Within MACE-MPA-0 (machine-learned potential), Na₂YAgI₅Br (P1) is found to have an isotropic shear modulus μ (Hill approximation) of 3.11 GPa, an E_VRH of 8.35 GPa, a Γ-point frequency of the computational cell's topmost phonon branch of 180.8 cm-1, a polycrystalline Poisson's ratio ν (Hill average) of 0.342, a longitudinal acoustic velocity (polycrystalline average) of 1.802 km/s and a speed of sound (shear waves, polycrystal) of 0.884 km/s.
Cs₃LiMoWO₈ (P3m1) was studied in PET-OMat-S (machine-learned potential), where its isotropic shear modulus μ (Hill approximation) equals 5.92 GPa, its E_VRH equals 15.93 GPa, its C11 equals 37.44 GPa, its C12 equals 18.35 GPa, its C13 equals 7.06 GPa and its C33 equals 23.73 GPa.
Within rigid-ion Morse (force field), Ba3MgO4 (Cmmm) is found to have an isotropic shear modulus μ (Hill approximation) of 25.11 GPa, an E_VRH of 65.47 GPa, a polycrystalline Poisson's ratio ν (Hill average) of 0.303, a longitudinal acoustic velocity (polycrystalline average) of 3.942 km/s, a speed of sound (shear waves, polycrystal) of 2.094 km/s and a Debye temperature derived from elastic moduli of 265.2 K.
Within PET-OMat-S (machine-learned potential), TaWMoN3 (R3) is found to have an isotropic shear modulus μ (Hill approximation) of 176.1 GPa, an E_VRH of 453.9 GPa, a C11 of 608.9 GPa, a C12 of 217.3 GPa, a C13 of 233.8 GPa and a C33 of 637.3 GPa.
Within PET-MAD-S 1.6 (machine-learned potential), ZrSn3S6Se2 (R-3m) is found to have an isotropic shear modulus μ (Hill approximation) of 25.43 GPa, an E_VRH of 63.60 GPa, a C11 of 79.12 GPa, a C12 of 26.05 GPa, a C13 of 21.42 GPa and a C33 of 86.51 GPa.
Sn₄SSe₂Te (P2/m) was studied in DFT (LDA), where its isotropic shear modulus μ (Hill approximation) equals 32.98 GPa, its E_VRH equals 82.94 GPa, its polycrystalline Poisson's ratio ν (Hill average) equals 0.257, its longitudinal acoustic velocity (polycrystalline average) equals 4.014 km/s, its speed of sound (shear waves, polycrystal) equals 2.295 km/s and its Debye temperature derived from elastic moduli equals 255.4 K.
Within MACE-MPA-0 (machine-learned potential), Mg₄SnSiO₈ (I-4) is found to have an isotropic shear modulus μ (Hill approximation) of 35.61 GPa, an E_VRH of 95.73 GPa, a C11 of 126.8 GPa, a C12 of 93.63 GPa, a C13 of 84.06 GPa and a C33 of 144.4 GPa.
TaWMoRu (F-43m) was studied in PET-OMAD-S (machine-learned potential), where its isotropic shear modulus μ (Hill approximation) equals 101.0 GPa, its E_VRH equals 269.1 GPa, its C11 equals 387.3 GPa, its C12 equals 208.1 GPa, its C44 equals 109.3 GPa and its polycrystalline Poisson's ratio ν (Hill average) equals 0.333.
Ba₂Ta₂O₇ (C2/m) was studied in DFT-PBEsol, where its isotropic shear modulus μ (Hill approximation) equals 18.41 GPa, its E_VRH equals 51.27 GPa, its polycrystalline Poisson's ratio ν (Hill average) equals 0.392, its longitudinal acoustic velocity (polycrystalline average) equals 4.234 km/s and its speed of sound (shear waves, polycrystal) equals 1.782 km/s.
Within DFT-PBEsol, Mg₆SnO₈ (Fm-3m) is found to have an isotropic shear modulus μ (Hill approximation) of 93.66 GPa, an E_VRH of 226.9 GPa, a C11 of 225.1 GPa, a C12 of 84.09 GPa and a C44 of 113.3 GPa.
Within PET-OMat-S (machine-learned potential), Cd₃MgS₂Se₂ (R3m) is found to have an isotropic shear modulus μ (Hill approximation) of 16.31 GPa, an E_VRH of 44.02 GPa, a C11 of 75.25 GPa, a C12 of 37.97 GPa, a C13 of 32.93 GPa and a C33 of 80.79 GPa.
Within PET-OMAD-S (machine-learned potential), SrCuSn (P6₃/mmc) is found to have an isotropic shear modulus μ (Hill approximation) of 14.38 GPa, an E_VRH of 38.72 GPa, a C11 of 76.65 GPa, a C12 of 60.55 GPa, a C13 of 25.42 GPa and a C33 of 42.22 GPa.
Within PET-OMat-S (machine-learned potential), ordered In₀.₆Ga₀.₄P (R3m) is found to have an isotropic shear modulus μ (Hill approximation) of 35.27 GPa, an E_VRH of 89.27 GPa, a C11 of 114.2 GPa, a C12 of 39.66 GPa, a C13 of 33.13 GPa and a C33 of 131.0 GPa.
Within PET-MAD-S 1.6 (machine-learned potential), ZrCuIn₅ (P4/mmm) is found to have an isotropic shear modulus μ (Hill approximation) of 17.95 GPa, an E_VRH of 49.55 GPa, a C11 of 94.62 GPa, a C12 of 41.03 GPa, a C13 of 65.97 GPa and a C33 of 97.91 GPa.
Within GFN1-xTB (tight binding), SnSi₅ (I-4m2) is found to have an isotropic shear modulus μ (Hill approximation) of 37.05 GPa, an E_VRH of 96.47 GPa, a C11 of 138.8 GPa, a C12 of 39.85 GPa, a C13 of 63.03 GPa and a C33 of 121.6 GPa.
LiSc2NbO6 (R3) was studied in DFT-PBEsol, where its isotropic shear modulus μ (Hill approximation) equals 62.29 GPa, its E_VRH equals 157.5 GPa, its C11 equals 236.6 GPa, its C12 equals 104.9 GPa and its C13 equals 49.59 GPa.